Computed values

When a Si vacancy near the interface of nitrided SiO2 on 4H-SiC(11-20) (site 2.2 Å into 4H-SiC from slab interface 1) is calculated with HISS (remark: one site in one model; the defect moves or rebonds away from this site; includes a wider rearrangement of the stack; the same calculation in HSE06 missed its lab check), the (+2/+1) charge transition level above the VBM of 4H-SiC is 1.32 eV, the (+1/0) charge transition level above the VBM of 4H-SiC is 1.91 eV and the (0/-2) charge transition level above the VBM of 4H-SiC is 2.66 eV.

When gaseous CFI2 (name: fluorodiiodomethyl radical) is calculated with PBE0-D3(BJ)//ωB97X-D3(BJ) (remark: not checked against measurements), the ionisation energy (vertical) is 8.24 eV, the electron affinity at the fixed neutral geometry is 1.06 eV, the adiabatic electron affinity (EA_a) is 2.36 eV and the VDE (anion) is 3.22 eV.

When the gas-phase DEA reaction ZrOF + e⁻ → ZrO⁻ + F is calculated with r²SCAN-D4//ωB97X-D3(BJ) (remark: not checked against measurements), the 0 K thermochemical threshold energy is 5.33 eV.

We ran DD-r²SCAN on a vacancy–P defect pair (Va_C–P_C) in 4H-carborundum (#186) (lowest-energy configuration for each charge state) (remark: not checked against measurements) and found that its V_rel (q = +1, EF = VBM) is 9.3 Å^3, its relaxation volume (charge state +1, electron reservoir at the CBM) is 9.8 Å^3, its change in formation energy per unit tensile biaxial strain in the (001) plane for charge state +1 with the Fermi level at the valence band maximum is -247 meV/%, its strain sensitivity of the defect formation energy under [100] uniaxial tensile stress, signed minimum over orientations (q = +1, Fermi level at VBM) is -152 meV/% and its max. dE_f/dε over orientations (uniaxial stress ∥ [100], tensile ε > 0, q = +1, EF = E_VBM) is 9 meV/%.

We ran DFT (LDA) on anatase-type TiO2 with Ge occupying 1 of the Ti sites in 8 formula units (stress-free, space group P-42m, the ideal anatase cell's axes a ≤ b, single domain at 0 K and fixed strain) (remark: the same calculation in r2SCAN+rVV10 missed its lab check) and found that its mean zero-frequency dielectric permittivity ε(0) is 34.6, its static εr (E ∥ a) is 40.0, its static κ along the b axis is 40.0 and its static dielectric constant along c is 23.9.

When Hf on the Al site in alpha-aluminum(III) oxide (defects of charge +1 at 1×10²⁰ cm⁻³, no scattering by free electrons or holes, mean over crystal directions) is calculated with r²SCAN + T-matrix and Boltzmann transport (remark: this method missed its lab check on dopants that give free carriers; the defect's scattering is probably a little low; may not be converged in the phonon mesh), the lattice thermal conductivity (LTC) at T = 200 K is 40.3 W/m·K, the lattice thermal conductivity (LTC) at T = 400 K is 20.2 W/m·K and the lattice thermal conductivity (LTC) at T = 600 K is 14.1 W/m·K.

When Nb on the In site in IGZO (#160) (orientationally averaged, ordered configuration, 1×10²⁰ cm⁻³ defects in the +2 charge state, without scattering by free carriers) is calculated with r²SCAN + T-matrix and Boltzmann transport (remark: this method missed its lab check on dopants that give free carriers; the defect's scattering is probably a little low; the change in the bonds probably reaches beyond the atoms calculated; the real, disordered material conducts heat much less well), the lattice thermal conductivity (LTC) at T = 200 K is 32.8 W/m·K, the lattice thermal conductivity (LTC) at T = 400 K is 14.8 W/m·K and the lattice thermal conductivity (LTC) at T = 600 K is 9.75 W/m·K.

When the aqueous equilibrium [Sn(H2PO4)(H2O)4]⁺ ⇌ [Sn(HPO4)(H2O)3] + H2O + H⁺ (ligand, in any protonation state: phosphate) is calculated with DLPNO-CCSD(T)/CBS//B3LYP-D4 plus ωB97M-V/SMD solvation with no outer waters and a literature proton hydration energy (remark: the same calculation in ωB97M-V/SMD missed its lab check; the method's mean absolute error on like measurements is 4.4 log units), the dissociation constant (pKa, 25 °C) is -0.5.

We ran PBEsol ΔSCF on HSE06 geometries on a Ga atom (bonded to 3 N at 1.85 to 1.87 Å; 2.3 Å from the defect's centre; 1.2 Å into the GaN from the interface at the Ga face (0001) of GaN) at a Ga dangling bond (backed by three N) with added H (charge +2; 1.1 Å into the amorphous SiO2 from the interface at the Ga face (0001) of GaN) in a stack of polar-oriented GaN with SiO2 overlayers (remark: atoms' shifts narrowly missed their lab check; one small model of the interface; the passivant doesn't stay bonded at the defect; a bond of the stack has broken; the defect has rebonded away from its first site) and found that its ΔBE(Ga 2p) vs. the interior average of defect-free GaN is 1.48 eV, its initial-state contribution to the Ga 2p core-level shift relative to the mean line position inside defect-free GaN is 1.51 eV and its final-state contribution to the Ga 2p binding-energy shift relative to the mean line inside defect-free GaN is -0.03 eV.

When dissociation of adsorbed SiHBr2 into SiBr2* and H* on Si-terminated Mo3Si(110) is calculated with harmonic transition-state theory on optB88-vdW//rev-vdW-DF2 (remark: the same calculation in rev-vdW-DF2 missed its lab check on barriers), the log10 of the forward rate coefficient in s⁻¹ at 200 °C is 8.1, the log10 of the forward rate coefficient in s⁻¹ at 300 °C is 9.0, the log10 of the forward rate coefficient in s⁻¹ at 400 °C is 9.6 and the log10 kb (s⁻¹ per site, unit coverages) at 300 °C is 11.7.

We ran optB88-vdW//rev-vdW-DF2 on Al(CH3)3 adsorbed on Rh(111) precovered with 3.0 CH3 per nm² (1.01 nm² cell) (remark: the same calculation in rev-vdW-DF2 missed its lab check on clean surfaces; the search may have missed a lower arrangement of the layer) and found that its surface binding energy of the adsorbate, Eb (negative if bound) is -2.31 eV and its ΔΔE_ads vs. clean surface (positive = weaker binding) is -0.15 eV.

We ran r²SCAN+rVV10 on Sr2TiO4 in the Ruddlesden-Popper structure ((001)-oriented film under -2% biaxial strain, space group I4/mmm) (remark: not checked against measurements) and found that its mean distance between strontium and its coordinating neighbours is 2.646 Å, its minimum Sr bond distance d_min is 2.484 Å, its effective coordination number of Sr is 8.8, its largest Sr displacement magnitude u_max from ideal positions is 0.05 Å, its mean distance between titanium and its coordinating neighbours is 1.928 Å and its minimum Ti bond distance d_min is 1.899 Å.

When an excess hydrogen atom in a-Cu50Zr50 (not ZPE-corrected, mean across cells) is calculated with DFT (r2SCAN) (remark: this method missed its lab check on diffusion barriers; a learned potential made the glass), the dissolution energy per atom from gaseous H2 at the most stable site is -0.95 eV.

We ran transition-state theory on r²SCAN+rVV10 (no better than guessing on published processes) on the initial uptake of MoCl5 after the inhibitor pyrrole (100 Pa; a layer with a one-molecule gap in each cell wherever it stays) on bare Mo(110) surface versus an amorphous Si3N4 surface with 4.3 NH2 per nm² and 4.3 NH per nm² (p_precursor = 10 Pa) (remark: this method missed its lab check on sticking probabilities; first steps on ideal surfaces, not a film's selectivity; one patch of a glass that a learned potential made; the slab has a lower form; this approach missed its lab check on selectivity; uptake on Mo(110) is rough; uptake on Si3N4 is rough) and found that its log10 of the ratio of the uptake rate on Mo(110) to that on Si3N4 at 250 °C is 0.0, its log10 of the ratio of the uptake rate on Mo(110) to that on Si3N4 at 400 °C is 0.1 and its log10 of the ratio of the uptake rate on Mo(110) to that on Si3N4 at 550 °C is 0.5.

We ran TASK on a near-interface Si dangling bond with two Si and one Ge back-bonds in the HfO2/SiO2/Si-strained Si0.75Ge0.25(001) stack (0.5 Å below interface 1 on the Si0.75Ge0.25 side, top SiO2/Si0.75Ge0.25(001) interface) (remark: one site in one model; one charge is only metastable; the same calculation in HSE06 failed its lab check on Si and SiC) and found that its trap energy ET − EV for the +1/0 transition, with respect to the Si0.75Ge0.25 valence band is -0.45 eV.

When a surface Ru atom (bonded to 9 Ru, and to Si of the adsorbate; level with the adsorbate-free surface's top heavy atom) beside reacted SiMe3Cl (split into C3H9Si (on Ru) and Cl (on Ru)) on clean (0001) surface of ruthenium (adsorbate coverage of 0.99 per nm²) is calculated with r²SCAN ΔSCF on r²SCAN+rVV10 geometries (remark: its lab check passed, but had no case like this; other products may be lower), the Ru 3d5/2 XPS peak position on a Fermi-referenced binding-energy scale calibrated with one measured line is 279.55 eV, the Ru 3d5/2 chemical shift referenced to the substrate's own Ru 3d5/2 line is -0.44 eV, the ΔBE_initial(Ru 3d5/2) vs. substrate peak is -0.41 eV and the final-state component of the Ru 3d5/2 CLS (referenced to the substrate line) is -0.03 eV.